DFT results

[LAK with a full core hole on r²SCAN geometries] non-crystalline InGaZnO4 formed by cooling at 270 kelvin per picosecond, O atom (neighbours Ga at 1.80 Å (which has 4 O), Ga at 1.85 Å (4 O), In at 2.24 Å (6 O)), quenched sample no. 2, free of defects, convolved with a 1 eV broadening function, energies calibrated on the observed peak of ZnO (remark: such values missed their lab check; a learned potential made the glass): O K-edge onset energy (σ = 0.25 Mb) = 532.40 eV, center of gravity of the O K-edge absorption from 528 to 548 eV = 538.50 eV, position of the 1st of 2 absorption peaks at the O K edge = 534.7 eV, absorption peak position E_peak at the O K edge (peak 2 of 2) = 541.0 eV